At the PBEsol level, Sc5Bi4S [No. 71] shows a formation energy of -0.9 eV per atom. At the PBEsol level, PdSnS [No. 29] shows a formation energy of -0.6 eV per atom. At the RPA@r²SCAN level, V2WRe2 [No. 166] shows a formation energy of -0.2 eV per atom. According to HSE06, Be2Zn3S3Te2 [No. 160] has a formation energy of -0.7 eV per atom. According to SevenNet-l3i5 (machine-learned potential), MgZnO2 [No. 141] has a formation energy of -2.0 eV per atom. At the MS1 level, UPt4Ag [No. 216] (remark: doubtful: the cells may be in different spin or electronic states, so their differences needn't come from the stated change) shows a formation energy of -0.5 eV per atom. According to PBEsol, W3VS7Te [No. 156] (ferromagnetic order) (remark: doubtful: it includes the strain energy of another functional's geometry) has a formation energy of -0.8 eV per atom. According to r2SCAN, ScAl3C3 [No. 194] has a formation energy of -0.5 eV per atom. At the PBEsol level, ZrPtSi [P-62m] shows a formation energy of -1.2 eV per atom. According to r2SCAN, Fe7Pt3PdNi3 [P4mm] has a formation energy of -0.2 eV per atom. According to r²SCAN-L, Hg2Mg2SeTe3 [No. 156] has a formation energy of -0.6 eV per atom. According to r2SCAN, BaTi2HfO6 [No. 123] has a formation energy of -3.0 eV per atom.